[r²SCAN] Cu2Na2F7 (C2/c): transport spin polarization for the optimal current direction = 99 %, max. AM spin splitting = 0.48 eV, average AM spin splitting = 0.162 eV, energy gain of the most stable altermagnetic configuration over the lowest non-altermagnetic one = 4.0 meV per magnetic atom
[GGA-PBE] Ga6Cu2UTh (P4mm): magnetic moment = 0.28 μ_B/atom
[GGA-PBE] SnIrEr (P-62m): formation enthalpy = -0.83 eV atom⁻¹
[HSE] defect chalcopyrite Al2HgTe4: magnetic moment = 0.00 μ_B/atom
[DD-r²SCANH with spin-orbit coupling] hemimorphite (Zn4Si2O7(OH)2·H2O): computed energy band gap = 7.53 eV
[HSE] K2SO3 (P-3m1): computed lowest direct bandgap = 6.56 eV
[r²SCAN+rVV10] Eu3AsI3 (I4132) (remark: the magnetic order is undecided): magnetic moment = 3.00 μ_B/atom
[GGA-PBE] CeIrAl4Si2 (P4/mmm): formation enthalpy = -0.63 eV atom⁻¹
[r²SCAN] MnCuTlO2 (Ima2): theoretical density = 7.62 g cm⁻³, formation energy with respect to competing phases = 178 meV atom⁻¹, cohesive energy of the solid = 4.05 eV atom⁻¹
[r²SCAN] NbBeKO4 (P63): magnetic moment = 0.00 μ_B/atom
[r²SCAN] MnCo3Bi4O12 (P1): magnetic moment = 0.00 μ_B/atom
[HSE] MgPbTl2Te4 (I-42m): computed lowest direct bandgap = 0.61 eV, theoretical density = 7.05 g cm⁻³, formation energy with respect to competing phases = 91 meV atom⁻¹
[r²SCAN] MnLi2OS (I212121): largest atomic magnetic moment = 3.86 Bohr magnetons, magnetic polarization J = 0.00 T, energetic preference for ferromagnetism over the lowest-lying alternative ordering = -206.3 meV per magnetic atom
[GGA-PBE] NiAs-type CrSb (P63/mmc): magnetic moment = 0.00 μ_B/atom
[PBEsol+DMFT at 600 K, paramagnetic] VBr4 (Cmmm), double counting: following, kelvin: 600: E_g (DMFT, paramagnetic) = 0.0 eV, DMFT mass enhancement = 3.4, Sommerfeld constant per formula unit calculated within DMFT = 60.8 mJ/(mol K²), largest long-lived local moment along one axis in paramagnetic DMFT = 1.2 Bohr magnetons, maximum instantaneous local moment along a single axis (DMFT) = 1.85 Bohr magnetons
[r²SCAN+rVV10] Li2ZrN2 (P-3m1): compression modulus = 146 GPa
[r²SCAN+rVV10] Zn2AgCs3As3 (P-62m): compression modulus = 35 GPa
[r²SCAN] V3ClF5 (Cmmm): formation enthalpy = -2.80 eV atom⁻¹
[r²SCAN] Na4Si5N8 (C2): volume per atom = 10.9 Å³ per atom
[r²SCAN] Fe6Mn4C (Cmmm): magnetic moment = 2.58 μ_B/atom
[HSE] BaK2S2 (P-3m1): computed energy band gap = 3.52 eV
[GGA-PBE] MoSrSiN4 (I-4): formation energy with respect to competing phases = 2 meV atom⁻¹
[r²SCAN+rVV10] GaSeBr (Pnma): formation enthalpy = -0.83 eV atom⁻¹
[HSE] VNa2KO4 (Pmn21): computed energy band gap = 5.76 eV
[r²SCAN+U] Mn2RuSbO6 (P1): formation enthalpy = -1.66 eV atom⁻¹
[r²SCAN+U] VCrLa2O6 (C2/m): formation enthalpy = -3.23 eV atom⁻¹
[r²SCAN] SnK4Sb2F14 (P-1): magnetic moment = 0.00 μ_B/atom
[GGA-PBE] RbSbSe2 (C2/c): formation enthalpy = -0.71 eV atom⁻¹
[r²SCAN] Fe2Ge (Pbcm): formation enthalpy = 0.12 eV atom⁻¹
[r²SCAN] HfNS (P-3m1): theoretical density = 8.02 g cm⁻³, formation energy with respect to competing phases = 206 meV atom⁻¹, cohesive energy of the solid = 6.21 eV atom⁻¹
[r²SCAN] K3Sb3O8 (P-3m1): magnetic moment = 0.00 μ_B/atom
[r²SCAN+D4] C8H7ONS (Pc): volume per atom = 10.4 Å³ per atom